Ir4La2Sb3Sc in #21 by r2SCAN → near-Fermi-level density of states (DOS, window half-width ≈ 0.4 eV) 0.578 states/eV per atom
Si5Sn2 in #1, aluminum atom occupying a silicon lattice site (site 10 of 10), substitution level 1/20 by PBEsol → near-Fermi-level density of states (DOS, window half-width ≈ 0.4 eV) 0.127 states/eV per atom
Hf6MnZr2 in #189, neutral hafnium vacancy (14-fold site), 27 atoms/cell by LDA → near-Fermi-level density of states (DOS, window half-width ≈ 0.4 eV) 1.243 states/eV per atom
L12 Fe3Pt, gold atom occupying a platinum lattice site, substitution level 1/8 by HSE06 (remark: doubtful: the cells may be in different spin or electronic states, so their differences needn't come from the stated change) → near-Fermi-level density of states (DOS, window half-width ≈ 0.4 eV) 0.304 states/eV per atom, spin polarization around the Fermi energy -40.90 %, net spin magnetisation per cell 77.41 μB, maximum atom-resolved spin moment 3.267 μB
Ba2Mg3Al in R-3m, neutral Mg interstitial, 24-atom cell by HSE06 → near-Fermi-level density of states (DOS, window half-width ≈ 0.4 eV) 0.562 states/eV per atom
AlB2-type niobium diboride in #191, rhodium atom occupying a niobium lattice site, substitution level 1/8 by mBEEF → near-Fermi-level density of states (DOS, window half-width ≈ 0.4 eV) 0.316 states/eV per atom
As4AuCu3Sr2 in #115, phosphorus atom occupying an arsenic lattice site (site 1 of 3), substitution level 1/16 by HSE06 → near-Fermi-level density of states (DOS, window half-width ≈ 0.4 eV) 0.282 states/eV per atom
Ge4Ir4LaSr in #123, arsenic atom occupying a germanium lattice site (site 1 of 2), substitution level 1/16 by PBEsol → near-Fermi-level density of states (DOS, window half-width ≈ 0.4 eV) 0.387 states/eV per atom
Hf2Ta3Mo3C8 in P1 by HSEsol → near-Fermi-level density of states (DOS, window half-width ≈ 0.4 eV) 0.216 states/eV per atom
Mn4Fe3Ni5 in Cm, Pd substituting for Ni (site 5 of 5), 1 in 15 by r2SCAN (remark: not the ground state) → near-Fermi-level density of states (DOS, window half-width ≈ 0.4 eV) 0.634 states/eV per atom, spin polarization around the Fermi energy -53.41 %, net spin magnetisation per cell 81.38 μB, maximum atom-resolved spin moment 3.724 μB
Ag2Al8Cu3 in #65, indium atom occupying a silver lattice site, substitution level 1/4 by vdW-DF-C09 → near-Fermi-level density of states (DOS, window half-width ≈ 0.4 eV) 0.290 states/eV per atom
Ca3Pd4Zr in #123 by r2SCAN → near-Fermi-level density of states (DOS, window half-width ≈ 0.4 eV) 0.465 states/eV per atom
Al7Au2Y3 in #166 by r2SCAN → near-Fermi-level density of states (DOS, window half-width ≈ 0.4 eV) 0.348 states/eV per atom
OSiZr3 in #63 by HISS → near-Fermi-level density of states (DOS, window half-width ≈ 0.4 eV) 0.255 states/eV per atom
delafossite CoO2Pd in #166, bismuth atom occupying a cobalt lattice site, dopant: Bi, 14.3% by BLYP → near-Fermi-level density of states (DOS, window half-width ≈ 0.4 eV) 0.517 states/eV per atom
B3Fe2 in #194, nickel atom occupying an iron lattice site, dopant: Ni, 6.25% by HISS → near-Fermi-level density of states (DOS, window half-width ≈ 0.4 eV) 0.164 states/eV per atom
TiNbNi in Ima2, neutral Nb vacancy, 24-atom cell by r2SCAN → near-Fermi-level density of states (DOS, window half-width ≈ 0.4 eV) 1.044 states/eV per atom
BiLaO6Ru2 in #146, lead atom occupying a bismuth lattice site, substitution level 1/4 by PBEsol (remark: doubtful: the average over energy may be far from the value at the Fermi level itself, and can even change the other way) → near-Fermi-level density of states (DOS, window half-width ≈ 0.4 eV) 0.722 states/eV per atom
Cu4NbPd in #216, molybdenum atom occupying a niobium lattice site, substitution level 1/4 by PBEsol → near-Fermi-level density of states (DOS, window half-width ≈ 0.4 eV) 0.594 states/eV per atom
Cu4Se5Te in #59, neutral selenium vacancy (next to 4 Cu), 40 atoms/cell by LDA → near-Fermi-level density of states (DOS, window half-width ≈ 0.4 eV) 0.507 states/eV per atom
Hf4OsRuTi2 in #123 by BEEF-vdW → near-Fermi-level density of states (DOS, window half-width ≈ 0.4 eV) 1.162 states/eV per atom, formation energy referenced to the P4/mmm phases of Hf2TiRu and Hf2TiOs -1.869 meV per atom
In2Mg6N in #123, aluminum atom occupying an indium lattice site, substitution level 1/8 by r2SCAN+D3(BJ) → near-Fermi-level density of states (DOS, window half-width ≈ 0.4 eV) 0.289 states/eV per atom
CoGaMo4S6Se2 in #160 by r2SCAN → near-Fermi-level density of states (DOS, window half-width ≈ 0.4 eV) 0.251 states/eV per atom, spin polarization around the Fermi energy -62.55 %, maximum atom-resolved spin moment 1.295 μB, formation energy referenced to the F-43m phases of Mo4CoGaS8 and Mo4CoGaSe8 -1.829 meV per atom
RhTi2 in #139, calcium atom occupying a rhodium lattice site, dopant: Ca, 11.1% by PBEsol → near-Fermi-level density of states (DOS, window half-width ≈ 0.4 eV) 0.826 states/eV per atom
HfTi3Nb2N6 in P4/mmm by HSE06 → near-Fermi-level density of states (DOS, window half-width ≈ 0.4 eV) 0.330 states/eV per atom
La2MgY in #99, hafnium atom occupying an yttrium lattice site, substitution level 1/8 by PBEsol → near-Fermi-level density of states (DOS, window half-width ≈ 0.4 eV) 1.209 states/eV per atom
1T-SiTe2 in P-3m1, Al substituting for Si, 6.25% Al by r2SCAN+D3(BJ) → near-Fermi-level density of states (DOS, window half-width ≈ 0.4 eV) 0.411 states/eV per atom
Au2Cr3Pt3 in #65 by PBEsol (remark: not the ground state) → near-Fermi-level density of states (DOS, window half-width ≈ 0.4 eV) 1.065 states/eV per atom, spin polarization around the Fermi energy 43.17 %, Voigt–Reuss–Hill shear modulus 70.44 GPa, E_VRH 185.8 GPa, maximum zone-centre phonon frequency ω_max of the modelled cell 240.6 cm^-1, maximum atom-resolved spin moment 3.131 μB
AsMgRu in #189, neutral ruthenium vacancy, 54 atoms/cell by v2-sregTM → near-Fermi-level density of states (DOS, window half-width ≈ 0.4 eV) 0.500 states/eV per atom
MnAl6 in Cmcm, Ge substituting for Mn, 1 in 6 by r2SCAN → near-Fermi-level density of states (DOS, window half-width ≈ 0.4 eV) 0.351 states/eV per atom
Al3CuHf3NiPd in #174 by r2SCAN → near-Fermi-level density of states (DOS, window half-width ≈ 0.4 eV) 0.514 states/eV per atom
Au2Nb2Ta in #69 by PBEsol → near-Fermi-level density of states (DOS, window half-width ≈ 0.4 eV) 0.642 states/eV per atom